{"compound": "a free-standing (100) film of 5 cation layers cut from monoclinic (P21/c) HfO2", "system": "bare", "method": "r²SCAN+rVV10", "remark": "not checked against measurements", "mean bond length in cation layer 1 (counted from the face with the higher vacuum level) [Å]": 2.074, "mean bond length in cation layer 2 (counted from the face with the higher vacuum level) [Å]": 2.121, "mean bond length in cation layer 3 (counted from the face with the higher vacuum level) [Å]": 2.124, "mean bond length in cation layer 4 (counted from the face with the higher vacuum level) [Å]": 2.140, "mean bond length in cation layer 5 (counted from the face with the higher vacuum level) [Å]": 2.043}
{"compound": "CrB-type NbB", "space_group": "Cmcm", "system": "(011) top surface, current in that plane and perpendicular to [100], single crystal with fully diffuse surfaces", "method": "r²SCAN + a Boltzmann size-effect model", "remark": "not checked against measurements; its bulk resistivity comes from a calculation that missed its lab check", "thin-film resistivity at 295 K (5 nm thick) [μΩ cm]": 21.2, "thin-film resistivity at 295 K (10 nm thick) [μΩ cm]": 15.2, "thin-film resistivity at 295 K (20 nm thick) [μΩ cm]": 11.9}
{"compound": "Sb substituting for one Al atom in the outermost atomic layer of Al-terminated Al₃Ti(110)", "method": "BEEF-vdW on rescaled rev-vdW-DF2 geometries", "remark": "the same calculation in rev-vdW-DF2 missed its lab check on pure metals", "substitution energy (Sb taken from gaseous SbH3 minus 3/2 H2, Al returned to solid Al) [eV]": -2.04, "segregation energy (from the like site 5.4 Å deep, negative if this site is favored) [eV]": -1.14}
{"compound": "a-In–Ga–Zn–O with cation ratio In:Ga:Zn = 2:3:1", "system": "O atom (bonded to 2 In and 1 Ga; 3.59 Å from the defect) at an O vacancy holding two H (charge +2; as one H on metal and a hydroxyl; the missing O was bonded to 2 In, 1 Ga and 1 Zn; nearest metals Ga at 1.8 Å, In at 2.2 Å, Zn at 2.5 Å, In at 2.5 Å and In at 3.6 Å)", "method": "LAK on r²SCAN geometries", "remark": "such values missed their lab check; a learned potential made the glass", "quadrupole coupling C_Q of ¹⁷O [MHz]": 5.50}
{"compound": "CO₂ adsorbed on Al-terminated γ-TiAl(110)", "method": "r²SCAN+rVV10//rev-vdW-DF2", "remark": "the same calculation in rev-vdW-DF2 missed its lab check; the slab's lower magnetic state isn't used", "adsorption energy (negative if bound) [eV]": -1.26, "formation energy (against H2O(g), CH4(g) and H2(g)) [eV]": 1.07}
{"compound": "bilayer of α-In2Se3-type Ga2S3 (fourfold side down) on α-In2Se3-type Ga2S3 (fourfold side up) in AcBbA AcCbA stacking", "system": "stacking notation starts at the bottom, capitals mark anions", "method": "rev-vdW-DF2", "remark": "not checked against measurements; sensitive to the choice of valence shells", "energy relative to AcBbA BaAcB stacking [meV per unit cell]": 64.41, "interlayer spacing between the facing atomic planes [Å]": 3.763}
{"compound": "gaseous SnH3Me⁻", "system": "doublet, anion of: trihydrido(methyl)tin", "method": "ωB97X-D3(BJ)", "remark": "the ion is at best metastable", "shortest Sn-H distance (center to ligand) [Å]": 1.761, "longest Sn-H distance (center to ligand) [Å]": 1.897, "Sn-C distance [Å]": 2.199, "smallest C-Sn-H angle [degrees]": 93, "largest C-Sn-H angle [degrees]": 101, "smallest H-Sn-H angle [degrees]": 96}
{"compound": "Si", "space_group": "No. 227", "system": "relaxed [111] tensile loading at a fixed hydrostatic pressure of −2 GPa, stress and strain measured from equilibrium at that pressure", "method": "r²SCAN", "strain enthalpy (at 15% tensile strain) [meV/atom]": 211.5, "strain enthalpy (at 17.5% tensile strain) [meV/atom]": 271.0, "strain enthalpy (at 20% tensile strain) [meV/atom]": 330.4}
{"compound": "a stack of amorphous HfO2 between W(110) electrodes with 6.2 more O per nm²", "system": "interface 1", "method": "r²SCAN", "remark": "one small model of the interface", "areal density of W-Hf bonds from electrode to oxide [per nm²]": 0.9, "mean length of W-Hf bonds from electrode to oxide [Å]": 2.92, "areal density of W-O bonds from electrode to oxide [per nm²]": 28.2, "mean length of W-O bonds from electrode to oxide [Å]": 2.17}
{"compound": "gaseous Si(CH2tBu)F3", "system": "name: trifluoro(neopentyl)silane", "method": "ωB97M-V//ωB97X-D3(BJ)", "remark": "not checked against measurements; the ion is at best metastable", "anion vertical detachment energy [eV]": 1.59}
{"compound": "beta-Ga₂O₃", "system": "point defect Zn_{Ga}, Wyckoff letter i, multiplicity 4, first shell of 4 O, mean neighbour distance 1.85 Å, atoms exchanged with the pure elements", "method": "HSE", "remark": "a lower state may be missing; not checked against measurements", "formation energy with Fermi level in mid gap [eV]": 2.48, "most stable charge with Fermi level in mid gap [e]": -1, "formation energy with Fermi level at valence band top (charge +1) [eV]": 2.88, "formation energy with Fermi level at valence band top (charge 0) [eV]": 3.61, "formation energy with Fermi level at valence band top (charge -1) [eV]": 4.59}
{"compound": "ZnS", "space_group": "P63mc", "system": "inversion domain boundary of the type IDB* on (11-20), after sliding sideways from the ideal structure, repeated every 30 Å", "method": "r²SCAN", "remark": "not checked against measurements; a shift away from the gap comes only from the repetition", "theoretical band gap narrowing [eV]": -0.016, "valence band edge relative to the perfect crystal's [eV]": 0.002, "conduction band edge relative to the perfect crystal's [eV]": 0.018}